DFT results

Formula & Symmetry & Functional & Volume [Å³ per atom] \\
\hline
Ag45Bi30As2 (silver bismuth arsenide) & P-1 & r2SCAN+rVV10 & 24.0 \\